DFT results

formula & space group & method & result \\
\hline
PdKRbAs & Ama2, no. 40 & r2SCAN+rVV10 & magnitude of CQ(K) 2.09 MHz; highest nuclear quadrupole resonance frequency of potassium 1.05 MHz; principal EFG component Vzz at the As site 8.51 ×10²¹ V/m²; As quadrupolar asymmetry parameter ηQ 0.65; magnitude of CQ(As) 64.0 MHz; highest nuclear quadrupole resonance frequency of arsenic 34.2 MHz \\
ordered BaPd2Sn1.5Ge0.5 & P-4m2, no. 115 & r2SCAN & magnitude of CQ(Ge) 43.0 MHz; highest nuclear quadrupole resonance frequency of germanium 7.16 MHz \\
C16H22STi & P-1, no. 2 & r2SCAN+rVV10 & magnitude of CQ(S) 29.1 MHz; highest nuclear quadrupole resonance frequency of sulfur 14.7 MHz \\
GaZnPS & R3m, no. 160 & r2SCAN & magnitude of CQ(S) 4.84 MHz; highest nuclear quadrupole resonance frequency of sulfur 2.42 MHz \\
MgAgTlCl6 & P-31c, no. 163 & r2SCAN+rVV10 & magnitude of CQ(Mg) 0.050 MHz; highest nuclear quadrupole resonance frequency of magnesium 0.015 MHz; principal EFG component Vzz at the Cl site -11.8 ×10²¹ V/m²; Cl quadrupolar asymmetry parameter ηQ 0.98; magnitude of CQ(Cl) 23.3 MHz; highest nuclear quadrupole resonance frequency of chlorine 13.4 MHz \\
CuCaSrF6 & C2/c, no. 15 & r2SCAN+U & magnitude of CQ(Ca) 2.44 MHz; highest nuclear quadrupole resonance frequency of calcium 0.517 MHz; principal EFG component Vzz at the Cu site 29.8 ×10²¹ V/m²; Cu quadrupolar asymmetry parameter ηQ 0.04; magnitude of CQ(Cu) 159 MHz; highest nuclear quadrupole resonance frequency of copper 79.4 MHz \\
PtNi3O & Pm-3m, no. 221 & r2SCAN & magnitude of CQ(O) 0.064 MHz; highest nuclear quadrupole resonance frequency of oxygen 0.019 MHz \\
Zn3Ni2Ti3 & P-62m, no. 189 & r2SCAN & magnitude of CQ(Ni) 14.9 MHz; highest nuclear quadrupole resonance frequency of nickel 7.43 MHz; principal EFG component Vzz at the Zn site -4.82 ×10²¹ V/m²; Zn quadrupolar asymmetry parameter ηQ 0.91; magnitude of CQ(Zn) 14.2 MHz; highest nuclear quadrupole resonance frequency of zinc 3.82 MHz \\
SrCa2CrF8 & Pmmm & r2SCAN+U & magnitude of CQ(Ca) 2.46 MHz; highest nuclear quadrupole resonance frequency of calcium 0.494 MHz; principal EFG component Vzz at the Cr site -11.4 ×10²¹ V/m²; Cr quadrupolar asymmetry parameter ηQ 0.14; magnitude of CQ(Cr) 41.3 MHz; highest nuclear quadrupole resonance frequency of chromium 20.7 MHz \\
CrSrBa2N4 & Pmmn, no. 59 & r2SCAN & magnitude of CQ(Sr) 77.6 MHz; highest nuclear quadrupole resonance frequency of strontium 12.9 MHz; principal EFG component Vzz at the Cr site -3.18 ×10²¹ V/m²; Cr quadrupolar asymmetry parameter ηQ 0.37; magnitude of CQ(Cr) 11.5 MHz; highest nuclear quadrupole resonance frequency of chromium 5.89 MHz \\
ordered Ba0.75Sr0.25Br2 & I4/mmm, no. 139 & r2SCAN+rVV10 & magnitude of CQ(Br) 14.2 MHz; highest nuclear quadrupole resonance frequency of bromine 7.14 MHz \\
Al2Co3Mo & P4/mmm, no. 123 & r2SCAN & magnitude of CQ(Al) 0.384 MHz; highest nuclear quadrupole resonance frequency of aluminum 0.115 MHz \\
Zn3CuLa & Cmcm, no. 63 & r2SCAN & magnitude of CQ(Cu) 22.9 MHz; highest nuclear quadrupole resonance frequency of copper 11.5 MHz \\
TaMg2Ac3O9 & P-3m1, no. 164 & r2SCAN & magnitude of CQ(Ta) 315 MHz; highest nuclear quadrupole resonance frequency of tantalum 67.5 MHz \\
GePO5H & P21/c, no. 14 & r2SCAN & magnitude of CQ(H) 0.249 MHz; highest nuclear quadrupole resonance frequency of hydrogen 0.196 MHz; principal EFG component Vzz at the P site 1.01 ×10²¹ V/m²; P quadrupolar asymmetry parameter ηQ 0.55 \\
Ga3Ni2Eu & Cmcm, no. 63 & r2SCAN & magnitude of CQ(Ni) 6.66 MHz; highest nuclear quadrupole resonance frequency of nickel 3.60 MHz \\